HSE06 gives CsRbIn2O2 (space group Cm, monoclinic) a computed band gap of 1.3 eV.
PBEsol predicts that InGa5PAs5 (space group Pmm2, orthorhombic) has a computed smallest direct gap of 0.351 eV.